Crystal & System & Functional & Remark & Surface segregation energy from an interstitial site in bulk Mo, solute at its most stable site on either fracture surface (negative if bound) [eV] \\
\hline
H-doped Σ19 (116)[1$\bar{1}$0] symmetric tilt grain boundary in bcc Mo & one segregated atom for every 0.61 nm² of boundary & r²SCAN & not checked against measurements & -1.32 \\